BaNiSe2O8 (R-3), bromine substituting for oxygen (BrO) (3-fold site), on 1 of 32 sublattice sites by DD-RSH-CAM -> theoretical E_LUMO − E_HOMO 3.234 eV, total spin moment per cell 9 μ_B, highest spin moment of any atom 1.869 μ_B